W(NtBu)2(NMe2)2 adsorbed on chlorinated rutile TiO2(110), with 2.6 terminal Cl and 2.6 bridging Cl per nm², 0.44 intact molecules per nm² by r²SCAN+rVV10 (remark: the gap nearly closes, so it's sensitive to the cell and method) → min. nonbonded d(H···Ti), H in adsorbate, Ti in surface 3.05 Å, largest change in tungsten-nitrogen bond length on adsorption 0.013 Å